DFT results

PBEsol predicts that an interstitial tungsten atom (W_i) in BN (space group F-43m, No. 216) (charge-neutral) (remark: from a small supercell, whose images affect the defect strongly) has a d_NN(W–N) of 2.04 Å, a bond-stretching force constant k between W and its nearest N neighbor of 21.5 eV/Å², an interatomic distance r(W–N) to the 2nd through 3rd closest N atoms of 2.04 Å, a bond-stretching force constant between tungsten and each of its 2nd to 3rd closest nitrogen atoms of 19.4 eV/Å², a distance from W to each of its 4th through 6th closest N neighbors of 2.07 Å and a W–N stretching force constant for the 4th to 6th nearest N atoms of 19.3 eV/Å².